First-principles data

| Compound | System | Functional | Remark | Result |
|---|---|---|---|---|
| wurtzite AlN | sulfur-scandium pair (S_N–Sc_Al), charge state +1 | r2SCAN | such values missed their lab check, which had only other elements | initial-state EB(defective) − EB(pristine) for Al 2p, averaged over 3 atoms 2.8 Å from the defect center 0.71 eV; initial-state EB(defective) − EB(pristine) for Al 2p, averaged over 3 atoms 3.7 Å from the defect center 0.46 eV; Al 2p binding energy shift relative to defect-free bulk in the initial-state approximation (single atom 4.3 Å from the defect centre) 0.66 eV; Al 2p binding energy shift relative to defect-free bulk in the initial-state approximation (single atom 5.6 Å from the defect centre) 0.74 eV |
| alpha-Al2O3 | carbon-silicon pair (C_O–Si_Al), charge state -3 | r2SCAN | such values missed their lab check, which had only other elements | Al 2p binding energy shift relative to defect-free bulk in the initial-state approximation (single atom 2.4 Å from the defect centre) -2.31 eV; Al 2p binding energy shift relative to defect-free bulk in the initial-state approximation (single atom 2.5 Å from the defect centre) -2.06 eV; Al 2p binding energy shift relative to defect-free bulk in the initial-state approximation (single atom 2.7 Å from the defect centre) -1.97 eV; Al 2p binding energy shift relative to defect-free bulk in the initial-state approximation (single atom 3.0 Å from the defect centre) -1.38 eV; Al 2p binding energy shift relative to defect-free bulk in the initial-state approximation (single atom 3.2 Å from the defect centre) -1.73 eV |